DFT results

At the r2SCAN with HSE06 band edges level, substitutional palladium on the gallium site in GaAl3P4 (No. 215) (ordered phase of the alloy) (remark: such peaks were too low in GaN) shows an emission peak if radiative (electron capture at charge 0) of 0.98 eV.

At the HSE06 level, O vacancy with 2 added H atoms near the monoclinic HfO2(001)/amorphous SiO2 interface (d = 0.2 Å from interface 1 into m-HfO2) (remark: one site in one model) shows a net spin moment (charge state -2) of 0.00 μB.

According to HSE06 on r2SCAN geometries, an O atom (bonded to 3 In and 1 Zn; 2.66 Å from the defect) at an O vacancy with one H 2.3 Å away (charge -1; as H on metal; the missing O was bonded to 2 In and 2 Ga; the metals nearest to the vacant site are In at 1.8 Å, Ga at 2.2 Å, In at 2.4 Å, Ga at 2.4 Å and In at 2.8 Å) in amorphous multicomponent oxide with In, Ga and Zn cations in a mole ratio of 3:2:1 (remark: such values missed their lab check; a learned potential made the glass; metals trap two of the electrons, and in HSE06 such forms are almost never as stable as charge +1) has a quadrupole coupling C_Q of ¹⁷O of 3.01 MHz.

According to r2SCAN, an oxygen monovacancy next to substitutional silicon on the hafnium site in HZO (No. 7) (polar orthorhombic phase, Hf and Zr in alternate (001) planes, charge +2, at a 3-fold site of O, C1 symmetry, local vibrational mode: the highest of 2, mainly a stretch of O-Si) (remark: its lab check passed, but had no case like this) has an isotope shift of the harmonic wavenumber (³⁰Si in place of ²⁸Si at the defect's Si) of -7.4 cm-1 and an isotope shift of the harmonic wavenumber (¹⁸O in place of ¹⁶O at an O 1.67 Å from the defect's Si) of -19.9 cm-1.

At the LAK with a full core hole on r2SCAN geometries level, an O atom (neighbours Ga at 1.85 Å (which has 4 O), Ga at 1.92 Å (5 O), Ga at 1.98 Å (5 O)) in amorphous ternary oxide containing indium and gallium in a mole ratio of 1 to 5 (melt-quench model no. 1, without defects, 1 eV smearing, energy calibration from the experimental ZnO peak position) (remark: not checked against measurements; a learned potential made the glass) shows a peak cross-section of the O K-edge absorption (1st of 3 peaks) of 1.10 Mb, a peak cross-section of the O K-edge absorption (2nd of 3 peaks) of 0.78 Mb and a peak cross-section of the O K-edge absorption (3rd of 3 peaks) of 0.62 Mb.

According to HISS, an O dangling bond (backed by one Hf) with added H near the interface of amorphous HfO2 on monolayer WS2 (2.0 Å into the amorphous HfO2 from interface 1) (remark: one site in one model; shallow levels aren't counted; a lower structure may be missing) has a stable charge across the gap of monolayer WS2 of 0.00 e.

According to PBEsol ΔSCF on r2SCAN geometries, a Ti atom (bonded to 2 N at 1.86 Å and 2 O at 1.87 Å; 1.8 Å from the defect's centre; 0.9 Å outside the electrode's outer plane) at a Ti vacancy (in the electrode's outer plane) in a stack of MIM structure with a monoclinic HfO2(010) dielectric, TiN(001) electrodes and 3.7 × 10¹⁴ cm⁻² of excess O (remark: atoms' shifts narrowly missed their lab check; one small model of the interface; includes a wider rearrangement of the stack; atoms move off their sites) has a core-level Ti 2p binding-energy shift (relative to the same atom without the defect) of 0.15 eV, an initial-state part of the Ti 2p shift (relative to the same atom without the defect) of -0.32 eV and a final-state (screening) part of the Ti 2p shift (relative to the same atom without the defect) of 0.47 eV.

According to r2SCAN+rVV10, the reaction Si-C + CH3OH → Si-OCH3 + H-C of one molecule with one Si-C bond in amorphous SiOCN with 11 at.% H (Si40O40N18C10H14 model) (at one 1.88 Å bond picked as typical, with the attacked Si bonded to 2 O, 1 N and 1 C, and the leaving C to 2 H and 2 Si at angles of 106°, 106° and 129° to the bond, at the transition state) (remark: the glass is a bond-switching model) has a Bader charge of the attacked Si of 3.14 e, a Bader charge of the leaving C of -1.35 e, a Bader charge of the molecule's O of -1.30 e and a Bader charge of the transferred H of 0.53 e.

According to ωB97M-V without VV10//ωB97X-D3(BJ), gaseous ScH(NEtMe)2 (name: bis(ethylmethylamido)hydridoscandium) (remark: not checked against measurements) has a mean static electronic polarizability of 20.4 Å³.

According to HSE06 on r2SCAN geometries, an In atom (bonded to 6 O; to 5 O without the defect; 2.45 Å from the defect) at interstitial H (charge -1; as a hydroxyl; nearest metals Zn at 2.3 Å, In at 2.4 Å, In at 2.5 Å, In at 3.0 Å and In at 3.2 Å) in amorphous multicomponent oxide with In, Ga and Zn cations in a mole ratio of 3:1:1 (remark: such values missed their lab check, which had only other elements; a learned potential made the glass; it may ionize in a larger cell; metals trap two of the electrons, and in HSE06 such forms are almost never as stable as charge +1) has a quadrupole coupling C_Q of ¹¹⁵In of -249 MHz.

At the r2SCAN level, F on N's site next to Sn on Ga's site in wurtzite GaN (P63mc) (charge +1, C1 but nearly Cs symmetry) shows a mean distance from F to 2 Ga neighbours (for the defect's F) of 2.030 Å and a net spin moment of 0 μB.

According to r2SCAN, a Zn atom (bonded to 3 O and 1 H; to 3 O without the defect; 1.71 Å from the defect) at interstitial H (charge -1; as H on metal; nearest metals Zn at 1.7 Å, Zn at 1.7 Å, Zn at 2.8 Å, Zn at 3.1 Å and Ga at 3.2 Å) in amorphous ternary oxide containing gallium and zinc in a mole ratio of 1 to 1 (remark: such values missed their lab check; a learned potential made the glass; usually not the lowest form at this charge) has a quadrupole coupling C_Q of ⁶⁷Zn of 32.1 MHz and a field-gradient asymmetry η of 0.25.